{"formula": "Rb3LiI8", "sg": "Cm, No. 8", "xc": "DD-RSH-CAM+SOC", "calculated minimum direct energy gap [eV]": 2.273}